compound	symmetry	system	method	remark	result
TiSi2 (titanium disilicide)	Cmcm	In_i center	PBEsol on r2SCAN geometries	not checked against measurements; a lower, disordered structure isn't counted; it pushes an atom of Si off its site	dissolution energy of In, referenced to bulk In 5.84 eV
adsorbate-free Pt (111) facet	-	surface Pt atom (bonded to 9 Pt, and to W of the adsorbate; 0.3 Å above the adsorbate-free surface's top heavy atom) beside the adsorbed product of the step WF6 → WF5* + F*, adsorbed at a surface density of 0.94 × 10¹⁴ per cm²	PBEsol ΔSCF on r2SCAN+rVV10 geometries	its lab check passed, but had no case like this; the program warned about the relaxation's electronic state; the product may have lower forms	Pt 4f7/2 BE (vs. EF, one-point calibration to experiment) 71.68 eV; Pt 4f7/2 chemical shift referenced to the substrate's own Pt 4f7/2 line 0.62 eV
In2O3 in the amorphous state	-	O atom (bonded to 3 In; 3.79 Å from the defect) at interstitial H (charge -1; as a hydroxyl; nearest metals In at 2.5 Å, In at 2.6 Å, In at 2.8 Å, In at 2.8 Å and In at 3.0 Å)	LAK on r2SCAN geometries	such values missed their lab check; a learned potential made the glass; it may ionize in a larger cell; metals trap two of the electrons, and in HSE06 such forms are almost never as stable as charge +1; includes a lasting rearrangement of the glass	¹⁷O NMR quadrupolar coupling parameter C_Q 2.99 MHz
α-Al2O3	R-3c	Sc on Al's site, charge +1, spin 1/2, about C1 symmetry, nucleus: Al with 6 O at 1.84 to 1.97 Å, 1.92 Å from the atom with the most spin	HSE06	-	site spin magnetisation (Voronoi-cell integration) -0.004 electrons; s-projected spin magnetization within the atom's PAW sphere -0.002 electrons; p-projected spin magnetization within the atom's PAW sphere -0.003 electrons; d-orbital spin population in the atom's PAW sphere -0.001 electrons
TiSi (titanium monosilicide)	Pnma	Ir impurity, Δμi ≤ 0 and vacancy E_f ≥ 0 as the only bounds on the rich limits, no limits from other compounds	optB86b-vdW on r2SCAN geometries	the same calculation in r2SCAN missed its lab check	equilibrium activation energy for diffusion by the Ti vacancy mechanism, relative to its most stable site (Ti-rich limit) 8.46 eV; equilibrium activation energy Q for diffusion via Ti vacancies in the Si-rich limit, measured from its lowest-energy site 4.38 eV
low quartz (silicon dioxide)	-	Hf_Si-Sn_Si pair, charge +1, spin 1/2, about C1 symmetry, nucleus: Si with 4 O at 1.60 to 1.62 Å, 4.67 Å from the atom with the most spin	DD-PBE0 on HSE06 geometries	-	site spin magnetisation (Voronoi-cell integration) 0.000 electrons
m-HfO2(010) between two Mo(110) contacts (5.6 extra O/nm²)	-	Hf atom (bonded to 1 H at 1.98 Å and 6 O at 2.06 to 2.29 Å; bonded to the added H; 2.7 Å into the monoclinic HfO2(010) from the electrode's outer plane) at interstitial H (1.6 Å into the monoclinic HfO2(010) from the electrode's outer plane) in a stack	PBEsol ΔSCF on r2SCAN geometries	atoms' shifts narrowly missed their lab check; one small model of the interface; without the defect, a final state screened by an electron from the metal, up to 1 eV under the poorly screened one; the frozen core made Hf's shifts 21% too large in test molecules	Hf 4f BE shift vs. the same atom without the defect -0.22 eV; initial-state Hf 4f binding energy shift relative to the same atom in the defect-free structure -0.29 eV; Hf 4f ΔBE, final-state part (with defect minus without, same atom) 0.07 eV
W diffusion in the Ru bulk	-	-	rev-vdW-DF2	the same calculation in r2SCAN missed its lab check	E(substitutional W) − E(most stable W state there) 0.00 eV; relative stability of the W_Ru–V_Ru pair (energy above the most stable W state there) 2.88 eV